{"compound": "the reaction Ru(chd)(CO)3* + O* → Ru(CO)3* + cyclo[CH(O)CH2CH2CHCHCH]* on Ru(0001)", "system": "chd: 1,3-cyclohexadiene", "method": "rev-vdW-DF2", "remark": "this method missed its lab check; only an estimate, as no saddle converged", "activation barrier from reactants adsorbed at infinite separation [eV]": 2.62}
{"compound": "surface reaction CH3C(O)CHC(CH2)O(ads) + O(ads) → CH2C(O)CHC(CH2)O(ads) + OH(ads) on Rh(111)", "method": "optB88-vdW//rev-vdW-DF2", "remark": "the same calculation in rev-vdW-DF2 missed its lab check; the barrier may be too low, as DFT didn't follow the whole path", "activation barrier from reactants adsorbed at infinite separation [eV]": 0.88}